DFT results

- interstitial H in non-crystalline Ga-Sn oxide of metal ratio Ga:Sn = 1:1, total charge -1, r(Sn–H) = 1.72 Å, r(H···O) = 2.19 Å to the nearest O: r2SCAN (remark: a learned potential made the glass; this method's wavenumbers just missed their lab check) highest harmonic wavenumber of H 1869 cm-1, Bader charge of H -0.37 e
- H_i defect in amorphous In-Sn-Zn oxide, cation ratio In:Sn:Zn = 1:1:1, -1 charge state, H coordinated to two Zn (1.64, 1.89 Å) and one In (2.42 Å), nearest O 2.65 Å from H: r2SCAN (remark: a learned potential made the glass; this method's wavenumbers just missed their lab check) highest harmonic wavenumber of H 1458 cm-1, Bader charge of H -0.46 e
- single hydrogen atom at an oxygen vacancy site in a-SnO2, defect charge -1, H bridging two Sn at 1.71 and 2.26 Å, H to nearest O 2.30 Å: r2SCAN (remark: a learned potential made the glass; this method's wavenumbers just missed their lab check) highest harmonic wavenumber of H 1881 cm-1, Bader charge of H -0.39 e
- one H substituting for O in amorphous In-Hf-Zn oxide (In:Hf:Zn = 3:1:2), In–H–Hf bridge in charge state -1, In–H 1.90 Å, H–Hf 2.19 Å, min. H···O separation 2.64 Å: r2SCAN (remark: a learned potential made the glass; this method's wavenumbers just missed their lab check) highest harmonic wavenumber of H 1224 cm-1, Bader charge of H -0.55 e
- H_i defect in amorphous In-Si-Zn oxide, cation ratio In:Si:Zn = 3:1:2, defect charge -1, H bridging two In at 1.84 and 1.88 Å, H to nearest O 2.37 Å: r2SCAN (remark: a learned potential made the glass; this method's wavenumbers just missed their lab check) highest harmonic wavenumber of H 1485 cm-1, Bader charge of H -0.41 e
- substitutional H on an O site in amorphous indium tin oxide (In/Sn = 5/1), defect charge +1, H bridging two In at 1.81 and 2.13 Å, H to nearest O 2.48 Å: r2SCAN (remark: a learned potential made the glass; this method's wavenumbers just missed their lab check) highest harmonic wavenumber of H 1448 cm-1, Bader charge of H -0.43 e